Task: estimate the HSE06 hybrid DFT result for a 2D form of hafnium disulfide (+1.5% in-plane uniaxial strain perpendicular to the shortest lattice vector).
Answer: E_vac − E_VBM 6.89 eV